First-principles data

Crystal; Symmetry; Case; Functional; Remark; Result
monoclinic YNbO₄; P2/c; -; LDA; -; electron band mass 1.81 m0
HfPd2; Fddd; -; r2SCAN+rVV10; doubtful: it includes the strain energy of another functional's geometry; formation enthalpy -0.9 eV atom⁻¹
B2 PdAl; Pm-3m; +2.4% biaxial strain in the (001) plane, other dimensions held; r2SCAN; -; "mean density of states in a window of roughly ±0.2 eV centred on E_F 0.309 states/eV per atom; average electron speed at the Fermi level 10.90 10⁵ m/s; ΔE vs. the undeformed cell 16.61 meV/atom; mean in-plane stress σ_∥ (positive = tensile) 7.463 GPa"
monoclinic CaZnSi; C2/m; in the CaZnAl lattice; r2SCAN; -; "electron-phonon coupling constant λ 0.399; electron mean free path at room temperature 7.056 nm"